{"formula": "monoclinic C₁₄H₁₂F₄Br₂N₂", "sg": "P2₁/c, No. 14", "xc": "rVV10", "formation energy [eV per atom]": -0.33}
{"formula": "monoclinic In₂Te₂ClBr", "sg": "Cm, No. 8", "xc": "rVV10", "theoretical band gap [eV]": 0.85}
{"formula": "nevskite (BiSe)", "sg": "P3̄m1, No. 164", "xc": "HSE06+D3(BJ)", "remark": "doubtful: the k-points may have missed a band edge, or a crossing of bands", "theoretical smallest direct gap [eV]": 0.162}
{"formula": "orthorhombic In₃GaTe₄", "sg": "Pmmm, No. 47", "case": "under uniaxial strain of -1.6% in the [010] direction", "xc": "DFT (r2SCAN)", "lattice constant a [Å]": 4.377, "lattice constant b [Å]": 6.044, "lattice constant c [Å]": 8.745, "density [g/cm³]": 6.636, "mean distance to the nearest neighbour [Å]": 3.022, "shortest distance from Te to its first shell of neighbours [Å]": 3.022}
{"formula": "tetragonal Rh₄CuAl₅", "sg": "P4/mmm, No. 123", "case": "under biaxial strain of +2.4% in the (001) plane", "xc": "BLYP", "energy relative to the unstrained cell [meV/atom]": 12.26, "mean in-plane stress, positive in tension [GPa]": 5.498}
{"formula": "CTe2", "sg": "P-3m1", "xc": "MS-PBEl", "density of states within about 0.2 eV of the Fermi level [states/eV per atom]": 0.589, "mean Fermi velocity [10⁵ m/s]": 7.145}
{"formula": "orthorhombic Rb₂TlBr₃", "sg": "Immm, No. 71", "case": "using the K₂TlBr₃ cell parameters", "xc": "mBEEF", "theoretical smallest direct gap [eV]": 4.329}
{"formula": "orthorhombic TaMoCo₃Al₃", "sg": "Pmm2, No. 25", "xc": "PBEsol+DMFT", "theoretical band gap [eV]": 0.00}